DFT results

We ran rigid-ion Morse (force field) on Si2GeO6 [C222, orthorhombic] (+2% uniaxial strain along [100]) and found that its energy relative to the unstrained cell is 2.194 meV/atom and its uniaxial stress, positive in tension is 2.381 GPa.